Task: estimate the GGA-PBEsol result for Ag (+0.75% equibiaxial strain in (001)) (remark: doubtful).
Answer: electronic DOS in a window of about ±0.2 eV centered on the Fermi energy 0.265 states/eV per atom

Q: What does r²SCAN give for trigonal C3TaTi2 in P-3m1, #164 (keeping the ZrTi2C3 lattice)?
A: The electronic DOS in a window of about ±0.2 eV centered on the Fermi energy is 0.256 states/eV per atom, the orientationally averaged unscreened plasma frequency is 5.115 eV, the free-carrier plasma energy in the ab plane is 5.049 eV, the unscreened plasma frequency along c is 5.245 eV, the ⟨ρλ⟩ (orientational average) is 12.89 10⁻¹⁶ Ω m² and the ρλ figure of merit for basal-plane transport is 13.31 10⁻¹⁶ Ω m².

Task: estimate the GGA-PBE result for hexagonal AuLuSn in P63mc, #186.
Answer: electronic DOS in a window of about ±0.2 eV centered on the Fermi energy 0.147 states/eV per atom

Q: What does r²SCAN give for δ′-NbN in P63/mmc?
A: The electronic DOS in a window of about ±0.2 eV centered on the Fermi energy is 0.174 states/eV per atom and the average v_F is 4.590 10⁵ m/s.

Q: What does PW91 give for hexagonal AlMo2N in P63/mmc, #194 (keeping the Ti2AlN lattice)?
A: The electronic DOS in a window of about ±0.2 eV centered on the Fermi energy is 0.848 states/eV per atom.

Q: What does r²SCAN give for hexagonal HfN2Ti in P-6m2, #187?
A: The electronic DOS in a window of about ±0.2 eV centered on the Fermi energy is 0.266 states/eV per atom, the average v_F is 4.985 10⁵ m/s, the orientationally averaged unscreened plasma frequency is 4.194 eV, the free-carrier plasma energy in the ab plane is 3.234 eV, the unscreened plasma frequency along c is 5.643 eV and the ⟨ρλ⟩ (orientational average) is 15.22 10⁻¹⁶ Ω m².

Task: estimate the r²SCAN result for hexagonal N3NbTa2 in P-6m2, #187.
Answer: electronic DOS in a window of about ±0.2 eV centered on the Fermi energy 0.036 states/eV per atom

Q: What does SCAN give for IrO2 in P42/mnm?
A: The electronic DOS in a window of about ±0.2 eV centered on the Fermi energy is 0.473 states/eV per atom.